With DFT-r2SCAN, we obtain for Zr5C4O(10-11) surface in R-3m, No. 166 (terminated by half a layer of C over Zr and O) an E_vac − EF of 3.52 eV. Calculations on a sulfur interstitial in Hg3ZnS4 in P-43m, No. 215 (growth conditions most conducive to defect formation) with r²SCAN+rVV10 with HSE06 band edges (remark: further charges may be stable) yield a defect formation energy ΔHD,q (q = +4, EF = EV) of 0.10 eV, a defect formation energy ΔHD,q (q = +3, EF = EV) of 0.24 eV, a defect formation energy ΔHD,q (q = +2, EF = EV) of 0.29 eV, a defect formation energy ΔHD,q (q = +1, EF = EV) of 0.82 eV and a defect formation energy ΔHD,q (q = 0, EF = EV) of 1.44 eV. With DFT-r2SCAN, we obtain for SrMg2O3(001) surface in Immm, No. 71 (terminated by SrO over Mg, from the bulk band edges) an E_vac − E_VBM of 4.06 eV. With PBE0, we obtain for Al on Ga's site next to Fe on Ga's site in β-Ga2O3 in C2/m a complex binding energy (positive if bound) for Al_{Ga}[0] + Fe_{Ga}[+1] -> (Al_{Ga}-Fe_{Ga})[+1] of 0.01 eV, a complex binding energy (positive if bound) for Al_{Ga}[0] + Fe_{Ga}[0] -> (Al_{Ga}-Fe_{Ga})[0] of 0.02 eV and a complex binding energy (positive if bound) for Al_{Ga}[0] + Fe_{Ga}[−1] -> (Al_{Ga}-Fe_{Ga})[−1] of 0.04 eV. With DFT-r2SCAN, we obtain for the (010) surface of CuSO4 in Pnma (ending in half a plane of O over half a plane of SO2, half a plane of O and Cu) a surface formation energy of 0.64 J m-2. Calculations on antimony on the tin site in Hf3SnO8 in P2, No. 3 with DFT-HSE06 yield a (+1/−1) thermodynamic transition level above the valence band edge of 3.88 eV and a (+1/−1) thermodynamic transition level below the conduction band edge of 1.63 eV. Calculations on Cd2BeO3(100) surface in Cmc21, No. 36 (terminated by O over Cd, from the bulk band edges) with DFT-r2SCAN yield an electron affinity of 4.55 eV. With DFT-r2SCAN, we obtain for D022-TiGa3(101) surface (terminated by half a layer of Ga over Ga and Ti) a tensile surface stress τ averaged over in-plane directions of 1.9 N/m. With DFT-r2SCAN, we obtain for Pd2AuBi(100) surface in Fm-3m, No. 225 (terminated by half a layer of AuBi over 2 Pd) an E_vac − EF of 4.43 eV. With DD-RSH-CAM, we obtain for interstitial O in Pr2(HPO3)3·H2O in P21/c (remark: 4f levels left out) a (−1/−2) thermodynamic transition level above the valence band edge of 5.77 eV and a (−1/−2) thermodynamic transition level below the conduction band edge of 4.04 eV. With r²SCAN with HSE06 band edges, we obtain for an aluminum-site vacancy in CaFe2O4-type magnesium aluminate (crystallographic site 4c, frac. coords. [0.06, 0.25, 0.38]) (remark: further charges may be stable) an E_ZPL (electron capture, initial charge -2) of 4.19 eV, a Franck-Condon shift dFC for capture of an electron by a center of charge -2 of 1.49 eV, an average phonon energy ⟨ħω⟩ for electron trapping at a defect of charge -2 of 78 meV, a lower limit on the Huang–Rhys factor for electron capture by a center of charge -2 of 19.1, a classical activation energy for non-radiative electron capture by a centre of charge -2 of 1.22 eV and a luminescence peak if a centre of charge -2 captures an electron radiatively of 2.70 eV. Calculations on a random alloy of GaP0.636As0.364 in F-43m with DFT-r2SCAN yield an E_form of -0.49 eV atom⁻¹. With r²SCAN with HSE06 band edges, we obtain for carbon on the oxygen site in vanadium pentoxide (V2O5) in Cc, No. 9 (site at 0.39 0.24 0.61, multiplicity 4, Wyckoff letter a) (remark: further charges may be stable) a number of unpaired electrons in the +4 charge state of 0.00 and a number of unpaired electrons in the +3 charge state of 1. With DFT-r2SCAN, we obtain for Ba2Pd(AsO4)2(10-1) surface in C2/m, No. 12 (terminated by O over O) an outward relaxation of surface O atoms relative to the slab center of 0.00 angstrom. With DFT-HSE06, we obtain for aluminum on the magnesium site in magnesium tin nitride (MgSnN2) in I-42d, No. 122 a (+1/0) thermodynamic transition level above the valence band edge of 2.15 eV and a donor ionization energy (+1/0) of 0.03 eV. With DFT-r2SCAN, we obtain for La2RuRh3As4(001) surface in P-4m2, No. 115 (terminated by half a layer of La over As) an E_vac − EF of 1.98 eV. Calculations on 6H-Ba3Cr2WO9(10-10) surface in P63/mmc, No. 194 (terminated by 2 O over Ba2Cr2O2) with r²SCAN+U yield an atom-projected moment m of the Cr atoms closest to the surface of 2.22 Bohr magnetons. Calculations on Ca2GaMoO6(001) surface in P21/c, No. 14 (terminated by Ca2O2 over 2 O, from the bulk band edges) with DFT-HSE06 yield an electron affinity of 1.53 eV. With r²SCAN+rVV10 with HSE06 band edges, we obtain for phosphorus on the sulfur site in zirconium disulfide (ZrS2) in P63mc, No. 186 (2b site (1/3, 2/3, 0.38), under the growth conditions most favorable for the defect) a defect formation energy ΔHD,q (q = +1, EF = EV) of 1.70 eV, a defect formation energy ΔHD,q (q = 0, EF = EV) of 2.07 eV and a defect formation energy ΔHD,q (q = -1, EF = EV) of 2.69 eV. With DFT-r2SCAN, we obtain for the (101) surface of YCoC in P42/mmc (ending in half a plane of Co over Y) a surface formation energy of 1.86 J m-2. With r²SCAN+rVV10, we obtain for BaSrZn3(0121) surface in Cmcm, No. 63 (terminated by Ba over Zn (out of Sr2Zn6), Ba, Sr2Zn5 (out of Sr2Zn6) and Ba) an outward relaxation of surface Ba atoms relative to the slab center of -0.02 angstrom. Calculations on the (001) surface of AgMnPO4 in P-1 (ending in O over P, from the bulk band edges) with r²SCAN+U yield an electron affinity of 4.40 eV. With r²SCAN+U+rVV10, we obtain for ScCrO2Cl2 in Pmm2, No. 25 a calculated band gap energy Eg of the free-standing monolayer of 2.29 eV and a calculated smallest vertical gap between same-spin bands of the free-standing layer of 2.37 eV. Calculations on Ag3PdBr8 in R-3m, No. 166 with r²SCAN+rVV10 yield a magnetization of 0.060 T and a degree of spin polarisation at the Fermi energy of -52 %. Calculations on a germanium-site vacancy in half-Heusler TiPtGe in F-43m, No. 216 with DD-RSH-CAM yield a (+2/+1) thermodynamic transition level above the valence band edge of 0.32 eV, a (+2/+1) thermodynamic transition level below the conduction band edge of 1.08 eV, a (−1/−2) thermodynamic transition level above the valence band edge of 0.94 eV, a (−1/−2) thermodynamic transition level below the conduction band edge of 0.45 eV, a (−2/−3) thermodynamic transition level above the valence band edge of 1.00 eV and a (−2/−3) thermodynamic transition level below the conduction band edge of 0.39 eV. Calculations on the (001) face of plutonium monosilicide (PuSi) in Pnma, No. 62 (terminated by PuSi over PuSi) with DFT-r2SCAN yield a tensile surface stress τ averaged over in-plane directions of 1.0 N/m. With DFT-HSE06, we obtain for the (21-30) face of rubidium nickel tribromide (RbNiBr3) in P63/mmc, No. 194 (terminated by half a layer of Ni over 2 Br, from the bulk band edges) an E_vac − E_VBM of 6.88 eV. Calculations on TaSeS in R3m, No. 160 with r²SCAN+rVV10 yield a magnetization of 0.13 T and a degree of spin polarisation at the Fermi energy of -48 %. Calculations on fluorine on the selenium site in silicon diselenide (SiSe2) in P21/c, No. 14 (Wyckoff 4e, fractional coordinates (0.28, 0.03, 0.62), defect formation energy minimized over allowed chemical potentials) with r²SCAN+rVV10 with HSE06 band edges yield a defect formation energy ΔHD,q (q = +1, EF = EV) of -0.03 eV, a defect formation energy ΔHD,q (q = 0, EF = EV) of 2.04 eV and a defect formation energy ΔHD,q (q = -1, EF = EV) of 3.67 eV. Calculations on Li vacancy in Li2MgSi in P-43m (site 1a at 0 0 0, in the growth that favours it most) with r²SCAN with HSE06 band edges (remark: Its formation energy is below zero at every Fermi level, so either the crystal takes up this defect in bulk, or a competing phase that would limit it isn't listed) yield a defect formation energy ΔHD,q (q = 0, EF = EV) of -0.38 eV and a defect formation energy ΔHD,q (q = -1, EF = EV) of -0.37 eV. Calculations on CdSiN2(110) surface in Pna21, No. 33 (terminated by CdN over Cd, from the bulk band edges) with DFT-HSE06 yield an electron affinity of 2.58 eV. With DFT-r2SCAN, we obtain for BaMg2Ag4(101) surface in I4/mmm, No. 139 (terminated by half a layer of Ba over Mg) an outward relaxation of surface Ba atoms relative to the slab center of -0.07 angstrom.